Au<sub>3</sub>Ni<sub>2</sub>Y in Pc was studied in r²SCAN, where its mass density equals 13.28 g/cc, its ΔE vs. competing phases equals 67 meV/atom, its cohesion energy equals 4.39 eV atom⁻¹ and its DOS at E<sub>F</sub> equals 0.32 per eV per atom.
Within r²SCAN+rVV10, SnHf<sub>2</sub>O<sub>6</sub> in P2<sub>1</sub>/c is found to have a mass density of 9.10 g/cc, a ΔE vs. competing phases of 30 meV/atom and a cohesion energy of 6.97 eV atom⁻¹.
Au2MnIn in Fm-3m was studied in PBEsol, where its mass density equals 13.55 g/cc, its ΔE vs. competing phases equals 89 meV/atom and its DOS at E<sub>F</sub> equals 0.42 per eV per atom.
Within r²SCAN+U+rVV10, VAuCl<sub>6</sub> in R-3 is found to have a mass density of 3.73 g/cc and a ΔE vs. competing phases of 34 meV/atom.
ScNiO<sub>2</sub> in C2/m was studied in r²SCAN, where its mass density equals 4.48 g/cc, its ΔE vs. competing phases equals 181 meV/atom and its cohesion energy equals 6.11 eV atom⁻¹.
SnMg<sub>2</sub>Ba in I4/mmm was studied in r²SCAN, where its mass density equals 3.60 g/cc, its ΔE vs. competing phases equals 239 meV/atom, its cohesion energy equals 2.47 eV atom⁻¹ and its DOS at E<sub>F</sub> equals 0.56 per eV per atom.
Within r²SCAN+rVV10, ScAs3Se6 in P-1 is found to have a mass density of 5.05 g/cc, a ΔE vs. competing phases of 13 meV/atom and a cohesion energy of 3.54 eV atom⁻¹.
CaRuSiSe5 in Pc was studied in r²SCAN, where its mass density equals 4.73 g/cc, its ΔE vs. competing phases equals 56 meV/atom and its cohesion energy equals 4.13 eV atom⁻¹.
Within r²SCAN+rVV10, In2S3 in I41/amd (no spin) is found to have a mass density of 4.57 g/cc and a cohesion energy of 3.68 eV atom⁻¹. Experimentally, In2S3 (I41/amd) has a cohesive energy of 3.45 eV per atom (heats of formation). Experimentally, In2S3 (β, I41/amd) has a density of 4.613 g/cm³ (single crystal).
VYLiO<sub>4</sub> in Pnma was studied in r²SCAN+U, where its mass density equals 3.91 g/cc and its ΔE vs. competing phases equals 91 meV/atom.
Within r²SCAN, Mn2AlGe in P4/mmm is found to have a mass density of 5.98 g/cc, a ΔE vs. competing phases of 80 meV/atom, a cohesion energy of 3.64 eV atom⁻¹ and a DOS at E<sub>F</sub> of 0.55 per eV per atom.
Sn<sub>2</sub>VO<sub>6</sub>B in P-1 was studied in r²SCAN+rVV10, where its mass density equals 5.41 g/cc, its ΔE vs. competing phases equals 29 meV/atom and its cohesion energy equals 5.72 eV atom⁻¹.